crystal; symmetry; system; theory; remark; result
ZnSnO3; R3c; -; PBE; -; formation energy -1.52 eV per atom
MgCdS2; R-3m; (0001) biaxial strain, ε_∥ = +1.5%, ε_⊥ = 0; LDA; -; computed band gap 1.16 eV
Ba2YCu3O8; P4/mmm; -1% isotropic strain within the (001) plane; r²SCAN; -; "density of states within about 0.4 eV of the Fermi level 0.448 states/eV per atom; energy relative to the unstrained cell 3.007 meV/atom; mean in-plane stress, positive in tension -3.596 GPa"
LaPd2P2; I4/mmm; -; PET-OMat-S (machine-learned potential); -; volume 17.8 Å³ per atom
Ba2ZrTiO6; P4mm; +1.5% isotropic strain within the (001) plane; PBEsol; without LO-TO splitting; highest zone-center phonon frequency 710 cm⁻¹
In4GaAs5; Imm2; -; LDA; doubtful: it includes the strain energy of another functional's geometry; formation energy -0.22 eV per atom
MoSSe; P-6m2; -; PBE0@PBE; -; computed smallest direct gap 2.180 eV
HgZnSe2; P3m1; uniaxial [0001] strain of +2%; PBE; -; volume 27.7 Å³ per atom
ZrRuN2; P4/mmm; -; r²SCAN; -; volume 11.0 Å³ per atom
Ta2Se5; Cmmm; at 1 GPa; WC; doubtful: the average over energy may be far from the value at the Fermi level itself, and can even change the other way; density of states within about 0.2 eV of the Fermi level 0.599 states/eV per atom
ZrTaVSi6; P2; +1.5% [010] uniaxial strain, lateral dimensions fixed; r²SCAN; -; "density of states within about 0.2 eV of the Fermi level 0.267 states/eV per atom; energy relative to the unstrained cell 4.202 meV/atom; uniaxial stress, positive in tension 6.200 GPa"
Li2LaSn; Fm-3m; -; PBE; -; volume 21.7 Å³ per atom